Calculated properties

substitutional B on the Si site at the ScSi(010)/Si(001) interface, 1.69 x 10^14 cm^-2
functional: HSE06
remark: another sort of site lies lower; a nearly equal site gives another shift; a lone dopant may differ; an idealized interface; the same calculation in r2SCAN failed its lab check
total energy with the impurity replacing Si in the interior of Si minus that with it at the main interface site: 1.20 eV
energy change on moving the impurity from the main interface site to a substitutional site in the third atomic layer of Si: 0.10 eV
E_rel (substitutional, Si atomic layer 2, main interface site = 0): 0.00 eV
substitutional impurity energy on the silicon site in the bulk region of ScSi, referenced to the principal interface site: 1.42 eV

β-(AlxGa1−x)2O3 (x = 0.375)/β-AlxIn1−xGaO3 (x = 0.75) heterojunction grown on β-Al0.75Ga1.25O3(001)
functional: a dielectric-dependent hybrid with spin–orbit coupling
remark: this method failed a lab check: barrier for holes
VBO (β-Al0.75Ga1.25O3 relative to β-Al0.75In0.25GaO3): -0.045 eV